r2SCAN predicts that Nb5Co4Ge (C2/m) has a formation energy of -0.2 eV/atom.
r2SCAN+rVV10 gives tin arsenide (C2/m) (spin-unpolarized) a density of 5.76 g/cm³ and a cohesive energy of 3.35 eV/atom.
r2SCAN gives Sr3SnO4 (P6_3mc) a net magnetic moment of 0.0 μB/atom.
r2SCAN+U gives vanadium dioxide(M1) a density of 4.64 g/cm³ and an energy above competing phases of 9 meV/atom. Experimentally, it has a density of 4.68 g/cm³.